DFT results

optB86b-vdW run on Ti2VSi3 in Amm2 finished: heat of formation = -0.5 eV/atom
HSE06 run on Cs3RbTeHI in I4mm finished: heat of formation = -1.0 eV/atom
SOGGA run on LaRu2BGe2 in P4/mmm finished: heat of formation = -0.6 eV/atom
HSE06 run on IrCu3 in I4/mmm (remark: doubtful: it includes the strain energy of another functional's geometry) finished: heat of formation = 0.2 eV/atom
PBEsol run on BaCu2In in Pmma finished: heat of formation = -0.1 eV/atom
MACE-MPA-0 (machine-learned potential) run on BaSi4O9 in C2 finished: heat of formation = -2.9 eV/atom
SevenNet-0 (machine-learned potential) run on thortveitite-type Sc2Ge2O7 in C2/m finished: heat of formation = -2.6 eV/atom
r2SCAN+rVV10 run on GaAl6N3P4 in R3m (remark: doubtful: it includes the strain energy of another functional's geometry) finished: heat of formation = -0.7 eV/atom
HSE06 run on NbPt2SSe5 in P3m1 (remark: doubtful: it includes the strain energy of another functional's geometry) finished: heat of formation = -0.6 eV/atom
HSE06 run on Ba2CoZnN in P4/mmm finished: heat of formation = -0.1 eV/atom
LDA run on Nb5MoC3N3 in P3m1 finished: heat of formation = -1.0 eV/atom
AM05 run on LaYRhCu in Amm2 (remark: doubtful: it includes the strain energy of another functional's geometry) finished: heat of formation = -0.4 eV/atom